We ran r²SCAN+rVV10 on a shorted capacitor of polar (Pca21) Hf0.5Zr0.5O2 (111) between Rh(111) electrodes (6 cation planes thick, ordered alloy, fcc Rh strained to fit the film, abrupt single-domain model, polarization counted from cubic fluorite, with 1/2 N added for each outermost cation at its top interface, polarized away from the top interface, planes counted from the interface that the polarization points away from) (remark: not checked against measurements) and found that its g(EF) for cation layer 1 is 0.028 per eV per cation, its g(EF) for cation layer 2 is 0.0015 per eV per cation, its g(EF) for cation layer 3 is 9.7e-05 per eV per cation, its g(EF) for cation layer 4 is 0.00017 per eV per cation, its g(EF) for cation layer 5 is 0.0040 per eV per cation and its g(EF) for cation layer 6 is 0.065 per eV per cation.
We ran r²SCAN+rVV10 on a shorted capacitor of polar (Pca21) ZrO2 (111) between Ru(0001) electrodes (6 cation planes thick, hcp Ru strained to fit the film, abrupt single-domain model, polarization counted from cubic fluorite, polarized from bottom to top, with one O vacancy just above cation plane 4 from the bottom (by its place in the cubic fluorite), on a site that is fourfold in the bulk, one per 46 Å², neutral cell, planes counted from the interface that the polarization points away from) (remark: not checked against measurements) and found that its g(EF) for cation layer 1 is 0.088 per eV per cation, its g(EF) for cation layer 2 is 0.0054 per eV per cation, its g(EF) for cation layer 3 is 0.018 per eV per cation, its g(EF) for cation layer 4 is 0.26 per eV per cation, its g(EF) for cation layer 5 is 0.10 per eV per cation and its g(EF) for cation layer 6 is 0.12 per eV per cation.
When a shorted capacitor of wurtzite Al0.67Sc0.33N (0001) between a molybdenum (110) bottom electrode and a tungsten (110) top electrode (8 cation planes thick, ordered alloy with zigzag chains of the rarer cation, bcc Mo and bcc W strained to fit the film, abrupt single-domain model, polarized toward the top interface, planes counted from the interface that the polarization points away from) is calculated with r²SCAN+rVV10 (remark: not checked against measurements), the g(EF) for cation layer 1 is 0.042 per eV per cation, the g(EF) for cation layer 2 is 0.0044 per eV per cation, the g(EF) for cation layer 3 is 0.00055 per eV per cation, the g(EF) for cation layer 4 is 9.2e-05 per eV per cation, the g(EF) for cation layer 5 is 0.00023 per eV per cation and the g(EF) for cation layer 6 is 0.0011 per eV per cation.